Within ωB97X-D3(BJ), the reactant complex of the gas-phase protolysis InF3 + N2H4 → In(NH2NH)F2 + HF (singlet) is found to have an entropy minus the summed entropies of the isolated reactants, all at 1 bar and 298 K of -143.3 J/(mol K) and a sum of Hirshfeld charges on the atoms of the first reactant of -0.29 e.
gaseous NbMe4 (name: tetramethylniobium) was studied in binary-encounter-Bethe (BEB) theory on Hartree-Fock orbitals with an ωB97M-V threshold (remark: not checked against measurements; Hartree-Fock's electronic state may differ from DFT's), where its electron-impact TICS at 50 eV equals 16.8 Å², its electron-impact TICS at 70 eV equals 17.6 Å², its electron-impact TICS at 100 eV equals 16.9 Å², its electron-impact TICS at 200 eV equals 13.3 Å², its electron-impact TICS at 500 eV equals 7.69 Å² and its electron-impact TICS at 1000 eV equals 4.64 Å².
Within RPBE on rescaled r²SCAN geometries, an unsupported Ø 1.97 nm nanowire with [110] axial orientation, made of NiSi₂ (nickel disilicide) (space group Fm-3m) (89 atoms/cell, cell formula Ni₃₀Si₅₉) (remark: not checked against measurements) is found to have a per-atom excess energy E_exc vs. bulk (0 K, extra atoms vs. Ni metal) of 0.189 eV atom⁻¹ and a nominal-area surface energy γ (0 K, excess atoms at the chemical potential of bulk Ni metal) of 1.11 J/m^2.
gaseous Ru(C2H4)(CO)3 (name: tricarbonyl(ethylene)ruthenium) was studied in ωB97M-V//ωB97X-D3(BJ) (remark: not checked against measurements; far from the other functionals), where its IP_ad equals 6.96 eV.
Within r²SCAN+rVV10, one Ne atom in porous OSG (SiCOH) network of composition Si₂₇C₁₈O₄₅H₅₄ with three Si atoms for every two methyl groups (single-cell bottleneck, center-to-nearest-atom distance 2.93 Å in the pristine glass, closest approach 2.93 Å between Ne and H, evaluated at the transition state) (remark: the glass is a bond-switching model; what the saddle joins is unconfirmed; a lower path may be missing) is found to have a highest harmonic eigenfrequency of the guest with the glass immobilised of 30 cm^-1.
Within rev-vdW-DF2, adsorbed Rh(CH₂CHCH) on Rh(111) is found to have a nearest-neighbour distance from adsorbate Rh to surface Rh of 2.49 Å, a closest C(ads)–Rh(surf) contact of 2.05 Å, a d(Rh–C) in the adsorbate of 1.97 Å, a d_max(C-H) within the adsorbate of 1.11 Å and a maximum C-C bond length within the adsorbate of 1.46 Å.
Within transition-state theory on HSE06-D3(BJ)//r²SCAN+rVV10 with a ωB97M-V cluster correction, the reaction O-H* + WF6 → O-WF5* + HF (first ligand exchange) on Ge(100)-(2×1) with one OH and one H per dimer, all OH on the same side of the dimer row (1.28 nm² simulation cell) (remark: r2SCAN+rVV10 missed its lab check on barriers) is found to have a log₁₀ of the rate of crossing the barrier from the gas, per free site, in s⁻¹, at p = 1 Torr and T = 100 °C of 1.1, a log₁₀ of the rate of crossing the barrier from the gas, per free site, in s⁻¹, at p = 1 Torr and T = 200 °C of 1.0, a log₁₀ of the rate of crossing the barrier from the gas, per free site, in s⁻¹, at p = 1 Torr and T = 300 °C of 1.0, a log₁₀ of the rate of crossing the barrier from the gas, per free site, in s⁻¹, at p = 1 Torr and T = 400 °C of 0.9, a lg(k/s⁻¹), adsorbed state → TS, at 100 °C of 2.2 and a lg(k/s⁻¹), adsorbed state → TS, at 200 °C of 4.6.
Within PBE0-D3(BJ)/SMD//B3LYP-D4 with no outer waters, the aqueous equilibrium [AsO2(HO2)(OH)]⁻ + H2O2 ⇌ [AsO2(HO2)2]⁻ + H2O (ligand, in any protonation state: peroxide) (remark: not checked against measurements, and ωB97M-V/SMD's mean absolute error on binding constants is 8.1 log units) is found to have a decimal logarithm of the equilibrium constant K at 25 °C of -3.5.
the gas-phase dissociative ionization e⁻ + W(C2Me2)(CO)4 → W(CO)4 + MeC≡CMe⁺ + 2 e⁻ (C2Me2: 2-butyne) was studied in r²SCAN-D4//ωB97X-D3(BJ) (remark: not checked against measurements), where its minimum energy thermochemically required for the reaction at 0 K equals 11.46 eV.
Within r2SCAN meta-GGA, a suspended (111)-oriented film, 1.27 nm in thickness, of CoSi (cobalt monosilicide) (space group P2₁3) (thickness: 20 atomic layers, faces: nonequivalent, top termination: Co, cut 0.71 Å above the next Si layer, T: 300 K, current direction: [10-1], projection: atomic spheres) (remark: magnetic here, unlike the bulk, perhaps spuriously; functionals differ widely on its moments) is found to have a fraction of the ballistic conductance carried by layer 19 from the top (Co) of 20.8 % and a fraction of the ballistic conductance carried by layer 20 from the top (Si) of 2.4 %.
Within HSE06 hybrid DFT, an O vacancy near the interface between monoclinic HfO₂(001) and amorphous SiO₂, HfO₂ on top (site in the amorphous SiO₂ film, 2.0 Å off interface 1, CN = 2 (Si)) (remark: one site in one model; a nearby site is lower; a lower state of another sort isn't counted; this method missed its lab check) is found to have a trap energy above the monoclinic HfO₂ valence band, +2/0 transition of 4.15 eV, a (+2/0) defect level below E_C of monoclinic HfO₂ of 1.54 eV, an ε(+2/0) − E_VBM, a-SiO₂ of 4.69 eV and an energy from the +2/0 transition level up to the amorphous SiO₂ CBM of 2.78 eV.
Within ωB97M-V//ωB97X-D3(BJ), the gas-phase ion-pair formation e⁻ + ZnCl(NMe2) → Zn(NMe2)⁺ + Cl⁻ + e⁻ (remark: not checked against measurements) is found to have a minimum energy thermochemically required for the reaction at 0 K of 8.30 eV.
Ag at the Σ5 (310)[001] symmetric tilt grain boundary in fcc Cu (one solute atom per 0.81 nm²) was studied in RPBE (remark: only its sign in r2SCAN was checked against measurements), where its change in ideal work of separation per segregant atom, Rice-Wang thermodynamic model, segregant remaining at its as-fractured site (negative if embrittling) equals 0.06 eV.
The C_Ga defect in zinc-blende gallium arsenide (space group F-43m) (defect charge +1, concentration 1e20 cm⁻³, carrier-phonon scattering not included) was studied in PBEsol (partly with r²SCAN force constants) + T-matrix and Boltzmann transport (remark: the same calculation in r2SCAN missed its lab check on dopants that give free carriers), where its κ_L (300 K, defect mass perturbation only) equals 31.0 W m-1 K-1.
Within PBE0-D3(BJ)//ωB97X-D3(BJ), the gas-phase dissociative ionization e⁻ + As(NH2)2 → As(NH2)⁺ + NH2 + 2 e⁻ (remark: not checked against measurements) is found to have a minimum energy thermochemically required for the reaction at 0 K of 10.35 eV.
The reaction Si-C + H2O → Si-OH + H-C of one molecule with one Si-C bond in hydrogen-free silicon oxycarbide glass with 9 atomic percent carbon (simulated as Si₄₂C₁₀O₆₄) (minimum from a search over such bonds) was studied in r²SCAN+rVV10 (remark: barely checked against measurements; the glass is a bond-switching model; probably about 0.2 eV too low, to judge by coupled cluster on molecules), where its energy of the transition state with respect to the separated reactants (free molecule and glass) equals 0.30 eV.